Q: What does HSE06+D3(BJ)//r²SCAN+rVV10 give for an adsorbed Sb6 cluster on the basal plane of monolayer 1T-PtSe2 (lowest form found, unreacted with the surface) (remark: the same calculation in r2SCAN+rVV10 missed its lab check)?
A: The binding energy per atom against free atoms (positive if bound) is 2.57 eV and the energy to split into adsorbed clusters of 4 and 2 atoms is 1.39 eV.

Task: estimate the r²SCAN+rVV10 result for Pd_3 on unpassivated Si(100) p(2×2) (buckled-dimer reconstruction) (lowest form found, unreacted with the surface) (remark: this method missed its lab check; rests on an intact structure that is metastable against reacting with the surface; the flat form isn't level).
Answer: binding energy per atom against free atoms (positive if bound) 4.44 eV

Q: What does DFT (PBEsol) give for a 3-atom Pt cluster on monolayer MoTe2 (lowest form found, unreacted with the surface) (remark: the same calculation in r2SCAN+rVV10 missed its lab check; the program warned about an electronic state)?
A: The binding energy per atom against free atoms (positive if bound) is 4.30 eV.

Task: estimate the rev-vdW-DF2 result for Sn2 cluster on freestanding monolayer MoS2 with one in 16 top S atoms missing (lowest form found, unreacted with the surface) (remark: the same calculation in r2SCAN+rVV10 missed its lab check; the program warned about an electronic state; the flat form isn't level).
Answer: binding energy per atom against free atoms (positive if bound) 3.07 eV

Task: estimate the RPBE result for a 6-atom Sn cluster supported on H-covered Ru(0001) (one full layer of H, all in fcc hollows) (lowest form found, unreacted with the surface) (remark: the same calculation in r2SCAN+rVV10 missed its lab check; a larger cell may hold a lower, longer shape; rests on an intact structure that is metastable against reacting with the surface).
Answer: binding energy per atom against free atoms (positive if bound) 2.62 eV, energy to split into adsorbed clusters of 4 and 2 atoms -1.12 eV and energy to split into adsorbed clusters of 3 and 3 atoms -1.05 eV

Q: What does r²SCAN+rVV10 give for a 4-atom Bi cluster on θ-TaN(0001) with a full layer of NH in the sites of the next N (lowest form found, unreacted with the surface) (remark: this method missed its lab check; the program warned about an electronic state; the slab's magnetism may be an artefact; an idealized termination)?
A: The binding energy per atom against free atoms (positive if bound) is 2.14 eV and the energy to split into adsorbed clusters of 2 and 2 atoms is 3.00 eV.

Task: estimate the rev-vdW-DF2 result for a 3-atom Nb cluster on hydroxylated α-Al2O3(0001), with 15.3 bridging OH per nm² (lowest form found, unreacted with the surface) (remark: the same calculation in r2SCAN+rVV10 missed its lab check; may include a change of the surface itself; rests on an intact structure that is metastable against reacting with the surface; the program warned about an electronic state).
Answer: binding energy per atom against free atoms (positive if bound) 3.94 eV

Q: What does HSE06+D3(BJ)//r²SCAN+rVV10 give for Pd 2-atom cluster on α-cristobalite SiO2(101) with 4.9 F per square nanometre (lowest form found, unreacted with the surface) (remark: the same calculation in r2SCAN+rVV10 missed its lab check)?
A: The binding energy per atom against free atoms (positive if bound) is 0.79 eV.

Q: What does rev-vdW-DF2 give for a 5-atom Pt cluster on the β-Si3N4(10-10) surface terminated by 4.5 NH2 and 4.5 NH per nm² (lowest form found, unreacted with the surface) (remark: the same calculation in r2SCAN+rVV10 missed its lab check; may include a change of the surface itself; a lower flat form between the capping groups may have been missed; the program warned about an electronic state; the flat form isn't level)?
A: The binding energy per atom against free atoms (positive if bound) is 4.19 eV.

Task: estimate the DFT (PBEsol) result for Sn_6 cluster on the clean ZrN(100) surface (lowest form found, unreacted with the surface) (remark: the same calculation in r2SCAN+rVV10 missed its lab check; the program warned about an electronic state; the flat form isn't level).
Answer: binding energy per atom against free atoms (positive if bound) 3.60 eV

Q: What does DFT (PBEsol) give for a 6-atom Mn cluster on bare wurtzite ZnO(10-10) (lowest form found, unreacted with the surface) (remark: the same calculation in r2SCAN+rVV10 missed its lab check; a larger cell may hold a lower, longer shape)?
A: The binding energy per atom against free atoms (positive if bound) is 2.86 eV.